Calculated properties

ordered Cs0.5K1.5AuBi [Pm]
functional: LDA
remark: doubtful: it includes the strain energy of another functional's geometry
formation energy per atom: -0.4 eV per atom

Al2Zn2MgCa [P-3m1]
functional: GAM
remark: doubtful: it relaxed to a cell whose proportions differ from the given one's by over 8%
formation energy per atom: 0.1 eV per atom

Cd3S2Se [Imm2]
functional: PET-MAD-S 1.6 (machine-learned potential)
formation energy per atom: -0.8 eV per atom

Ga2CuAuTeSe3 [Cm]
functional: WC
remark: doubtful: it includes the strain energy of another functional's geometry
formation energy per atom: -0.3 eV per atom

In4NAs3 [Pmm2]
functional: r2SCAN
formation energy per atom: -0.2 eV per atom

NbPdAl [P63/mmc]
functional: HSE06
formation energy per atom: -0.6 eV per atom

ZrBaP2 [R-3m]
functional: HSE06
formation energy per atom: -1.3 eV per atom

CaH2CdO2Cl2 [P3m1]
functional: r2SCAN
formation energy per atom: -1.8 eV per atom

Pd4La2Mg3Li [C222]
functional: PBEsol
formation energy per atom: -0.6 eV per atom

Rh2IrTi3 [P4/mmm]
functional: LDA
remark: doubtful: it includes the strain energy of another functional's geometry
formation energy per atom: -0.8 eV per atom

ordered Mg0.8Cd0.2S [I-4m2]
functional: LDA
formation energy per atom: -1.3 eV per atom

PdBaGeSi2 [I4mm]
functional: mBEEF
formation energy per atom: -0.5 eV per atom

RhRuHf2 [Fm-3m]
functional: HSE06
formation energy per atom: -1.0 eV per atom

PbCdSe2 [Pmc21]
functional: SG4
formation energy per atom: -0.4 eV per atom

ZnCu2GeTe3Se [P1]
functional: r2SCAN
formation energy per atom: -0.3 eV per atom

Cu4YLi [F-43m]
functional: HSE06
formation energy per atom: -0.2 eV per atom